DFT results

A neutral Mg vacancy (next to 3 In and 9 Mg) in Mg5In (P-62m) (36-atom cell) was studied in PBEsol, where its DOS within ~0.4 eV of EF equals 0.366 states/eV per atom.
As at the Si position (AsSi) (site 1 of 8) in Ti₇PtSi₈ (Pm) (1 in every 16 substituted) was studied in PBEsol, where its DOS within ~0.4 eV of EF equals 0.570 states/eV per atom.
Within PBEsol, a 2D form of tantalum diselenide (remark: doubtful) is found to have a DOS within ~0.4 eV of EF of 0.478 states/eV per atom.
Within rev-vdW-DF2, ordered PtS₀.₅SeTe₀.₅ (P3m1) is found to have a DOS within ~0.4 eV of EF of 0.303 states/eV per atom.
Within PBE, Ir at the Ru position (Ir_Ru) in TiVRuC (P3̄m1) (12.5% Ir doping) is found to have a DOS within ~0.4 eV of EF of 0.729 states/eV per atom.
Within r2SCAN, Pd substituting for Pt (next to 2 Au and 10 Pt) in Pt7Au (Fm-3m) (14.3% Pd) (remark: doubtful) is found to have a DOS within ~0.4 eV of EF of 1.261 states/eV per atom.
Within PBE, molybdenum is found to have a DOS within ~0.4 eV of EF of 0.655 states/eV per atom.
Cd at the Li position (CdLi) (next to 8 Li) in Li₃In (Fm3̄m) (1 in every 24 substituted) was studied in vdW-DF-cx, where its DOS within ~0.4 eV of EF equals 0.372 states/eV per atom.
Within r2SCAN, TiMoN2 (P-6) (remark: doubtful) is found to have a DOS within ~0.4 eV of EF of 0.201 states/eV per atom.
Within LDA, Ta at the Ca position (TaCa) in CaCu₅ (P6/mmm) (25% Ta doping) is found to have a DOS within ~0.4 eV of EF of 0.514 states/eV per atom.
A neutral Ti vacancy (VTi) in ordered Zr₀.₅Ti₀.₅Si₂ (Amm2) (cell size N_atoms = 30) was studied in optB88-vdW, where its DOS within ~0.4 eV of EF equals 0.255 states/eV per atom.
Sb at the Se position (SbSe) (next to 1 Mo and 2 Re) in ReMoS₂Se₂ (C2/m) (12.5% Sb doping) was studied in PBE+D3(BJ), where its DOS within ~0.4 eV of EF equals 0.340 states/eV per atom.
D022 niobium trialuminide (I4/mmm) was studied in r2SCAN, where its DOS within ~0.4 eV of EF equals 0.129 states/eV per atom.
Within r2SCAN, ScNiSi (Pnma) is found to have a DOS within ~0.4 eV of EF of 0.451 states/eV per atom.
Within r2SCAN, CuNi7 (Fm-3m) is found to have a DOS within ~0.4 eV of EF of 1.111 states/eV per atom, a spin polarization near EF of -73.32 % and a largest atomic spin magnetic moment of 0.837 μ_B.
Within PBEsol, As at the Se position (As_Se) in a sheet of vanadium diselenide (12.5% As doping) is found to have a DOS within ~0.4 eV of EF of 0.628 states/eV per atom, a spin polarization near EF of 6.99 %, a cell spin magnetic moment of 2.458 μ_B and a largest atomic spin magnetic moment of 0.742 μ_B.
A neutral C-on-Si antisite (CSi) in Zr₂CSi (Pmc2₁) (cell size N_atoms = 32) was studied in PBE, where its DOS within ~0.4 eV of EF equals 0.325 states/eV per atom.
zinc tin nitride (P6̄m2) was studied in PBE, where its DOS within ~0.4 eV of EF equals 0.122 states/eV per atom.
Within r2SCAN, Hf at the Ti position (HfTi) in ordered Zr₀.₅Ti₀.₅H (Pmmm) (1 in every 8 substituted) is found to have a DOS within ~0.4 eV of EF of 0.533 states/eV per atom.
Within vdW-DF-C09, a neutral Si-on-C antisite (SiC) (next to 4 Si) in WSiC₂ (P3m1) (cell size N_atoms = 32) is found to have a DOS within ~0.4 eV of EF of 0.315 states/eV per atom.
Within LAK, Li₄PdCdIn₂ (R3m) is found to have a DOS within ~0.4 eV of EF of 0.318 states/eV per atom.
Within PBE, Ge substituting for C in NbCrAlC (P63mc) (1 in 8) is found to have a DOS within ~0.4 eV of EF of 0.620 states/eV per atom.
Within PBEsol, a substitutional Sn dopant (SnSb) in gray antimony (Sb) (1 in every 32 substituted) (remark: doubtful) is found to have a DOS within ~0.4 eV of EF of 0.230 states/eV per atom.
Ta₃WO₈ (C2/m) was studied in PBEsol, where its DOS within ~0.4 eV of EF equals 0.413 states/eV per atom.